Relaxed structures from a DFT study of Nb on Si's site at the 90° Shockley partial in Si (Fd-3m)

They can include metastable forms and reference structures, such as a clean host or a free molecule. Learned potentials proposed many of the starting structures, and made any amorphous part.

The defect in the dipole's cell (NbSi575, net moment 1 μB), relaxed in r2SCAN:
576
Lattice="18.8602 -18.9094 0.0129 21.0645 18.9094 -0.0214 0 0 15.3992" pbc="T T T"
Si 19.637 -16.151 0.034
Si 21.825 -15.353 0.029
Si 15.068 -12.988 0.028
Si 21.73 -12.999 0.018
Si 17.291 -12.198 0.026
Si 23.913 -12.176 0.012
Si 10.549 -9.866 0.027
Si 17.26 -9.833 0.017
Si 23.879 -9.84 0.004
Si 12.783 -9.05 0.005
Si 19.486 -9.05 0.011
Si 19.518 -6.689 0.007
Si 8.257 -5.884 0.017
Si 15.069 -5.893 0.006
Si 21.746 -5.9 -0.001
Si 34.8 -3.623 0.034
Si 8.183 -3.511 0.006
Si 15.168 -3.527 0.002
Si 30.351 -2.892 0.019
Si 3.676 -2.758 0.032
Si 17.442 -2.753 -0.001
Si 17.746 -0.403 0.006
Si 36.654 -0.429 0.035
Si 20.265 2.749 -0.003
Si 34.006 2.727 0.042
Si 7.34 2.79 0.006
Si 13.746 2.896 0.013
Si 22.516 3.541 -0.004
Si 15.955 3.609 0.001
Si 36.221 3.558 0.022
Si 29.364 5.825 0.027
Si 16.015 5.945 0.003
Si 22.62 5.901 -0.002
Si 31.609 6.641 0.019
Si 18.226 6.713 -0.002
Si 24.865 6.674 0.002
Si 24.893 9.042 0.004
Si 18.245 9.06 0.004
Si 13.842 9.833 0.018
Si 20.454 9.85 0
Si 27.128 9.826 0.017
Si 13.815 12.169 0.033
Si 20.418 12.206 0.005
Si 27.101 12.202 0.008
Si 16.009 12.948 0.004
Si 22.628 12.994 0.004
Si 22.531 15.353 0.009
Si 18.098 16.126 0.019
Si 3.348 -0.399 0.096
Si 1.082 0.397 0.053
Si 7.631 0.428 0.08
Si 34.423 0.389 0.068
Si 29.344 3.429 0.053
Si 13.351 0.614 0.26
Nb 31.871 -0.976 0.355
Si 11.138 0.617 1.256
Si 11.719 -3.423 1.809
Si 27.809 -0.454 1.821
Si 23.342 0.385 1.841
Si 10.58 2.868 1.759
Si 18.423 -12.983 1.948
Si 25.026 -12.956 1.923
Si 20.63 -12.196 1.941
Si 13.894 -9.856 1.938
Si 20.595 -9.839 1.934
Si 27.191 -9.809 1.898
Si 16.134 -9.056 1.944
Si 29.413 -9.076 1.914
Si 22.802 -9.043 1.931
Si 16.167 -6.681 1.942
Si 22.831 -6.692 1.925
Si 29.406 -6.75 1.913
Si 9.434 -6.636 1.937
Si 18.414 -5.903 1.934
Si 25.046 -5.912 1.912
Si 11.685 -5.822 1.874
Si 25.135 -3.558 1.915
Si 18.52 -3.539 1.933
Si 27.349 -2.785 1.936
Si 14.056 -2.699 1.907
Si 20.772 -2.748 1.918
Si 21.063 -0.398 1.899
Si 37.712 0.413 1.946
Si 23.632 2.736 1.905
Si 4.076 2.763 1.944
Si 16.969 2.759 1.929
Si 19.196 3.548 1.924
Si 25.927 3.48 1.899
Si 6.229 3.611 1.909
Si 12.713 3.732 1.917
Si 32.731 5.799 1.942
Si 19.298 5.904 1.923
Si 25.993 5.859 1.913
Si 12.734 6.039 1.924
Si 14.948 6.745 1.927
Si 21.523 6.697 1.922
Si 8.346 6.775 1.859
Si 28.267 9.026 1.941
Si 14.948 9.074 1.936
Si 21.554 9.057 1.927
Si 23.78 9.845 1.927
Si 17.149 9.851 1.929
Si 17.113 12.194 1.936
Si 23.753 12.21 1.931
Si 19.306 12.989 1.933
Si 25.977 13.008 1.933
Si 19.21 15.34 1.942
Si 21.395 16.145 1.934
Si 21.082 18.505 1.946
Si 16.323 -16.135 1.962
Si 18.525 -15.34 1.96
Si 13.901 -12.247 1.953
Si 9.43 -9.041 1.951
Si 31.583 -5.902 1.955
Si 4.83 -3.535 1.96
Si 31.507 -3.533 2.011
Si 33.738 -2.803 1.956
Si 7.054 -2.706 1.964
Si 14.532 -0.371 2.006
Si 4.479 0.416 2.015
Si 16.751 0.404 1.953
Si 30.432 2.543 1.986
Si 32.735 3.383 1.958
Si 28.253 6.625 1.96
Si 33.486 -0.433 2.116
Si 6.791 -0.339 2.115
Si 30.15 0.144 2.091
Si 11.234 -0.34 3.464
Si 26.605 0.34 3.686
Si 9.469 3.684 3.695
Si 26.088 -9.069 3.831
Si 26.092 -6.743 3.836
Si 12.791 -6.629 3.829
Si 28.307 -6.038 3.839
Si 21.746 -5.899 3.848
Si 28.33 -3.735 3.838
Si 21.85 -3.544 3.841
Si 24.076 -2.755 3.831
Si 10.657 -2.647 3.756
Si 24.359 -0.407 3.78
Si 20.278 2.75 3.844
Si 27.012 2.674 3.846
Si 13.686 2.785 3.823
Si 22.53 3.538 3.83
Si 15.903 3.557 3.849
Si 15.992 5.91 3.85
Si 22.631 5.902 3.839
Si 9.451 6.01 3.76
Si 18.207 6.691 3.847
Si 24.879 6.679 3.835
Si 11.643 6.778 3.844
Si 18.235 9.042 3.849
Si 11.636 9.099 3.846
Si 24.91 9.056 3.845
Si 13.842 9.857 3.849
Si 19.647 -16.142 3.886
Si 21.833 -15.34 3.88
Si 15.082 -12.984 3.874
Si 21.734 -12.989 3.867
Si 17.301 -12.196 3.873
Si 23.927 -12.193 3.858
Si 10.547 -9.872 3.87
Si 23.889 -9.85 3.851
Si 17.268 -9.835 3.864
Si 19.491 -9.051 3.859
Si 12.775 -9.029 3.854
Si 19.523 -6.693 3.853
Si 15.053 -5.867 3.864
Si 8.32 -5.803 3.87
Si 34.799 -3.596 3.897
Si 15.127 -3.49 3.867
Si 8.307 -3.387 3.862
Si 3.653 -2.764 3.877
Si 17.422 -2.739 3.859
Si 3.333 -0.403 3.886
Si 17.73 -0.391 3.911
Si 36.717 -0.399 3.896
Si 1.1 0.408 3.874
Si 13.432 0.427 3.898
Si 20.003 0.398 3.855
Si 34.02 2.765 3.88
Si 7.295 2.893 3.861
Si 29.354 3.366 3.926
Si 36.24 3.567 3.865
Si 29.369 5.783 3.896
Si 31.609 6.632 3.865
Si 20.444 9.838 3.852
Si 27.149 9.859 3.855
Si 13.817 12.195 3.859
Si 20.411 12.194 3.857
Si 27.144 12.252 3.853
Si 16.012 12.971 3.864
Si 22.618 12.986 3.855
Si 22.517 15.343 3.859
Si 18.104 16.146 3.867
Si 30.458 -2.858 4.014
Si 34.5 0.442 3.97
Si 7.7 0.603 4.132
Si 29.963 -0.591 4.437
Si 9.906 0.608 5.128
Si 27.75 -0.6 5.475
Si 10.446 2.852 5.627
Si 11.708 -3.432 5.741
Si 27.313 -2.877 5.74
Si 23.333 0.398 5.726
Si 25.89 3.513 5.749
Si 12.66 3.586 5.749
Si 8.356 6.748 5.71
Si 16.317 -16.139 5.821
Si 18.521 -15.345 5.815
Si 18.421 -12.987 5.803
Si 25.023 -12.944 5.796
Si 13.943 -12.198 5.798
Si 20.628 -12.2 5.795
Si 13.915 -9.824 5.779
Si 20.59 -9.845 5.787
Si 27.193 -9.828 5.751
Si 22.798 -9.054 5.775
Si 29.399 -9.063 5.783
Si 9.427 -9.048 5.794
Si 16.15 -9.042 5.787
Si 16.18 -6.675 5.779
Si 22.821 -6.706 5.772
Si 29.397 -6.741 5.785
Si 9.431 -6.646 5.791
Si 31.601 -5.994 5.823
Si 18.424 -5.9 5.777
Si 25.032 -5.935 5.76
Si 11.678 -5.83 5.767
Si 4.814 -3.55 5.793
Si 25.101 -3.597 5.757
Si 18.532 -3.542 5.772
Si 33.705 -2.79 5.812
Si 7.023 -2.708 5.779
Si 14.016 -2.693 5.815
Si 20.783 -2.747 5.766
Si 21.085 -0.399 5.765
Si 33.45 -0.425 5.835
Si 4.312 0.408 5.842
Si 16.595 0.409 5.836
Si 37.78 0.419 5.81
Si 23.612 2.749 5.76
Si 4.078 2.773 5.794
Si 16.957 2.752 5.774
Si 19.192 3.541 5.765
Si 32.859 3.523 5.821
Si 6.236 3.63 5.805
Si 12.703 5.932 5.753
Si 19.296 5.901 5.77
Si 25.979 5.881 5.764
Si 32.785 5.893 5.793
Si 28.237 6.647 5.788
Si 14.911 6.712 5.767
Si 21.524 6.688 5.766
Si 21.554 9.049 5.773
Si 28.26 9.038 5.78
Si 14.927 9.057 5.773
Si 17.139 9.825 5.772
Si 23.78 9.832 5.771
Si 17.115 12.167 5.777
Si 23.748 12.198 5.776
Si 19.304 12.986 5.782
Si 25.968 12.995 5.776
Si 19.212 15.341 5.79
Si 21.402 16.146 5.788
Si 21.153 18.515 5.804
Si 31.576 -3.675 5.879
Si 6.523 -0.373 5.894
Si 14.27 -0.332 5.942
Si 30.643 2.67 5.869
Si 31.244 0.362 6.141
Si 9.811 -0.373 7.314
Si 26.777 0.33 7.482
Si 10.406 -2.681 7.6
Si 24.457 -0.408 7.607
Si 27.026 2.69 7.645
Si 9.464 3.674 7.587
Si 9.441 5.997 7.636
Si 19.646 -16.146 7.743
Si 21.833 -15.345 7.733
Si 15.073 -12.989 7.73
Si 21.74 -12.988 7.72
Si 17.294 -12.197 7.728
Si 23.924 -12.16 7.713
Si 10.547 -9.859 7.724
Si 17.262 -9.832 7.717
Si 23.898 -9.818 7.704
Si 12.783 -9.048 7.705
Si 19.487 -9.048 7.711
Si 26.105 -9.038 7.676
Si 12.812 -6.663 7.679
Si 19.518 -6.687 7.706
Si 26.125 -6.699 7.685
Si 8.256 -5.883 7.715
Si 15.068 -5.892 7.705
Si 21.746 -5.898 7.697
Si 28.336 -5.932 7.703
Si 28.379 -3.586 7.705
Si 34.808 -3.633 7.708
Si 8.182 -3.51 7.706
Si 15.166 -3.526 7.701
Si 21.854 -3.539 7.693
Si 3.674 -2.759 7.736
Si 17.44 -2.751 7.696
Si 24.09 -2.75 7.677
Si 17.75 -0.402 7.7
Si 36.73 -0.408 7.724
Si 19.993 0.399 7.673
Si 34.52 0.377 7.725
Si 20.265 2.75 7.693
Si 34.019 2.715 7.748
Si 7.339 2.79 7.706
Si 13.746 2.895 7.709
Si 29.334 3.434 7.719
Si 22.516 3.54 7.686
Si 15.955 3.61 7.694
Si 36.228 3.556 7.732
Si 29.361 5.83 7.71
Si 16.014 5.948 7.692
Si 22.62 5.9 7.693
Si 11.645 6.738 7.674
Si 18.225 6.714 7.696
Si 24.865 6.672 7.692
Si 31.606 6.651 7.711
Si 24.892 9.04 7.699
Si 11.641 9.06 7.677
Si 18.244 9.061 7.702
Si 13.847 9.823 7.711
Si 20.454 9.848 7.699
Si 27.127 9.825 7.707
Si 13.825 12.153 7.735
Si 20.418 12.204 7.707
Si 27.101 12.202 7.703
Si 16.017 12.942 7.698
Si 22.628 12.992 7.706
Si 22.529 15.351 7.714
Si 18.103 16.136 7.715
Si 30.593 -2.858 7.838
Si 3.36 -0.398 7.815
Si 1.103 0.402 7.789
Si 7.627 0.427 7.782
Si 13.352 0.613 7.958
Si 31.132 -0.613 8.326
Si 11.139 0.615 8.953
Si 33.296 -0.612 9.444
Si 11.719 -3.421 9.508
Si 27.587 -0.426 9.531
Si 23.326 0.39 9.539
Si 10.58 2.865 9.457
Si 25.023 -12.961 9.623
Si 20.627 -12.198 9.643
Si 13.89 -9.859 9.637
Si 20.594 -9.841 9.633
Si 27.183 -9.824 9.597
Si 16.13 -9.059 9.643
Si 29.401 -9.103 9.612
Si 9.428 -9.037 9.649
Si 22.802 -9.042 9.629
Si 29.393 -6.785 9.612
Si 16.164 -6.683 9.641
Si 22.829 -6.692 9.622
Si 9.433 -6.634 9.636
Si 18.41 -5.904 9.632
Si 25.044 -5.91 9.609
Si 11.685 -5.82 9.573
Si 25.134 -3.558 9.606
Si 18.514 -3.54 9.63
Si 33.735 -2.901 9.65
Si 27.351 -2.786 9.629
Si 14.057 -2.697 9.606
Si 20.764 -2.748 9.612
Si 21.053 -0.397 9.597
Si 23.621 2.74 9.602
Si 4.077 2.76 9.647
Si 16.97 2.763 9.626
Si 32.722 3.389 9.65
Si 19.198 3.548 9.622
Si 25.912 3.489 9.593
Si 6.228 3.606 9.611
Si 12.714 3.728 9.615
Si 32.716 5.805 9.634
Si 19.298 5.904 9.622
Si 25.987 5.867 9.61
Si 12.736 6.034 9.621
Si 28.244 6.639 9.644
Si 14.951 6.734 9.622
Si 21.524 6.694 9.62
Si 8.341 6.764 9.557
Si 28.263 9.035 9.633
Si 14.954 9.058 9.629
Si 21.554 9.055 9.626
Si 17.15 9.849 9.63
Si 23.78 9.841 9.625
Si 17.112 12.192 9.637
Si 23.753 12.207 9.632
Si 19.304 12.989 9.634
Si 25.977 13.004 9.632
Si 19.198 15.34 9.643
Si 21.386 16.142 9.64
Si 16.32 -16.146 9.671
Si 18.522 -15.345 9.665
Si 18.42 -12.988 9.65
Si 13.893 -12.252 9.651
Si 31.587 -6.027 9.695
Si 4.83 -3.539 9.661
Si 7.054 -2.708 9.665
Si 14.536 -0.369 9.704
Si 4.483 0.413 9.73
Si 16.756 0.406 9.65
Si 37.686 0.4 9.685
Si 30.371 2.654 9.708
Si 21.066 18.501 9.671
Si 31.568 -3.707 9.764
Si 6.794 -0.341 9.822
Si 29.776 0.349 9.937
Si 11.237 -0.34 11.163
Si 26.516 0.366 11.444
Si 9.47 3.678 11.393
Si 23.884 -9.855 11.55
Si 26.083 -9.076 11.528
Si 26.083 -6.749 11.532
Si 12.791 -6.628 11.529
Si 28.298 -6.049 11.53
Si 21.736 -5.906 11.543
Si 28.324 -3.742 11.532
Si 21.834 -3.55 11.533
Si 24.055 -2.759 11.518
Si 10.658 -2.647 11.457
Si 24.296 -0.405 11.502
Si 34.178 0.335 11.487
Si 13.688 2.785 11.523
Si 20.277 2.75 11.545
Si 22.529 3.538 11.534
Si 15.905 3.557 11.55
Si 22.63 5.902 11.541
Si 9.449 6.001 11.458
Si 18.209 6.691 11.548
Si 24.878 6.679 11.539
Si 11.641 6.765 11.542
Si 11.634 9.082 11.543
Si 24.91 9.056 11.546
Si 19.644 -16.148 11.589
Si 21.83 -15.345 11.582
Si 15.055 -13.014 11.572
Si 21.73 -12.994 11.567
Si 17.28 -12.216 11.571
Si 23.923 -12.198 11.557
Si 10.545 -9.868 11.57
Si 17.256 -9.85 11.563
Si 19.481 -9.062 11.557
Si 12.773 -9.028 11.553
Si 19.514 -6.701 11.551
Si 15.053 -5.866 11.564
Si 8.32 -5.804 11.571
Si 34.789 -3.613 11.608
Si 15.128 -3.489 11.567
Si 8.309 -3.389 11.562
Si 3.65 -2.769 11.578
Si 17.422 -2.738 11.559
Si 3.323 -0.409 11.595
Si 17.731 -0.388 11.613
Si 36.517 -0.421 11.557
Si 1.084 0.401 11.589
Si 13.436 0.427 11.597
Si 20.006 0.398 11.561
Si 26.975 2.699 11.555
Si 33.964 2.708 11.562
Si 7.297 2.889 11.561
Si 29.298 3.45 11.64
Si 36.197 3.527 11.56
Si 29.344 5.839 11.598
Si 15.993 5.909 11.552
Si 31.601 6.638 11.564
Si 18.234 9.042 11.552
Si 13.854 9.798 11.56
Si 20.444 9.837 11.553
Si 27.149 9.857 11.556
Si 13.835 12.115 11.579
Si 20.409 12.194 11.557
Si 27.145 12.25 11.553
Si 16.006 12.953 11.572
Si 22.617 12.983 11.556
Si 22.513 15.34 11.559
Si 18.083 16.144 11.57
Si 30.464 -2.889 11.689
Si 7.708 0.6 11.833
Si 29.908 -0.627 12.098
Si 9.912 0.607 12.829
Si 27.713 -0.625 13.178
Si 10.448 2.852 13.328
Si 27.184 -9.841 13.448
Si 25.059 -3.613 13.443
Si 11.709 -3.432 13.442
Si 27.263 -2.906 13.417
Si 8.353 6.739 13.407
Si 16.29 -16.155 13.511
Si 18.501 -15.36 13.509
Si 18.406 -13 13.499
Si 25.019 -12.951 13.495
Si 13.929 -12.21 13.495
Si 20.616 -12.211 13.493
Si 20.58 -9.855 13.485
Si 13.909 -9.832 13.477
Si 22.787 -9.065 13.473
Si 29.391 -9.083 13.476
Si 9.428 -9.048 13.498
Si 16.145 -9.048 13.485
Si 29.381 -6.766 13.475
Si 16.178 -6.68 13.478
Si 22.805 -6.718 13.469
Si 9.433 -6.646 13.492
Si 25.013 -5.951 13.455
Si 31.589 -6.039 13.502
Si 18.422 -5.903 13.477
Si 11.679 -5.83 13.467
Si 4.815 -3.554 13.492
Si 18.531 -3.544 13.472
Si 33.664 -2.823 13.539
Si 7.025 -2.71 13.479
Si 14.018 -2.692 13.516
Si 20.782 -2.749 13.468
Si 21.077 -0.4 13.48
Si 4.318 0.406 13.538
Si 16.595 0.41 13.538
Si 23.323 0.399 13.462
Si 37.646 0.39 13.476
Si 23.607 2.75 13.47
Si 30.574 2.714 13.545
Si 4.078 2.769 13.493
Si 16.958 2.753 13.477
Si 19.193 3.541 13.468
Si 25.882 3.519 13.474
Si 32.826 3.498 13.507
Si 6.235 3.625 13.504
Si 12.661 3.585 13.45
Si 12.703 5.93 13.456
Si 19.296 5.9 13.471
Si 25.975 5.887 13.475
Si 32.769 5.876 13.49
Si 14.915 6.7 13.478
Si 21.525 6.687 13.468
Si 28.23 6.66 13.51
Si 14.932 9.04 13.492
Si 21.554 9.048 13.474
Si 28.257 9.046 13.489
Si 17.139 9.823 13.478
Si 23.78 9.831 13.473
Si 17.112 12.167 13.484
Si 23.748 12.197 13.476
Si 19.299 12.987 13.481
Si 25.97 12.991 13.477
Si 19.205 15.344 13.487
Si 21.394 16.146 13.486
Si 21.07 18.506 13.487
Si 31.528 -3.727 13.582
Si 33.331 -0.454 13.551
Si 6.527 -0.375 13.592
Si 14.271 -0.331 13.643
Si 30.962 0.396 13.87
Si 9.814 -0.373 15.014
Si 26.835 0.307 15.225
Si 10.407 -2.681 15.3
Si 24.492 -0.414 15.323
Si 9.465 3.676 15.287
Si 9.441 5.999 15.337
Si 26.082 -9.072 15.374
Si 12.813 -6.664 15.379
Si 26.081 -6.745 15.382
Si 28.285 -6.014 15.394
Si 28.228 -3.701 15.391
Si 21.855 -3.54 15.396
Si 24.091 -2.752 15.382
Si 19.987 0.399 15.384
Si 27.042 2.677 15.354
Si 11.645 6.742 15.376
Si 11.639 9.064 15.379
